Simulation summary

formula & space group & case & theory & remark & engineering tensile strain at peak stress [%] \\
\hline
Ni3Si & Pm-3m & L12 structure, in tension along [111], other stresses relaxed & DFT (r2SCAN) & not checked against measurements; in r2SCAN an instability sets in before the peak & 20 \\